Computed values

formula, symmetry, case, method, surface formation energy [J/m²]
lithium indium oxide (LiIn₅O₈), "F4̄3m, No. 216", (3 1 0)-oriented surface, r2SCAN meta-GGA, 1.11
Mn-Fe-Ga compound MnFeGa, "Pnma, No. 62", (1 1 3)-oriented surface, r2SCAN meta-GGA, 1.81
WRh6Sn, P4/mmm, (113) surface, r2SCAN meta-GGA, 2.21
lanthanum copper oxysulfide (LaCuOS), "P4/nmm, No. 129", (1 0 2)-oriented surface, r²SCAN+rVV10, 0.84
Sc-Hf compound ScHf₃, "P6₃/mmc, No. 194", (112̄0)-oriented surface, r2SCAN meta-GGA, 1.97
rubidium potassium aluminum fluoride (Rb₂KAlF₆), "Fm3̄m, No. 225", (1 1 0)-oriented surface, r2SCAN meta-GGA, 0.43
CuAu-ordered InGaP2, P-4m2, (001) surface, r2SCAN meta-GGA, 1.01
lanthanum nickel carbide (LaNiC₂), "Amm2, No. 38", "(2 1 1)-oriented surface, nonmagnetic calculation", r2SCAN meta-GGA, 1.44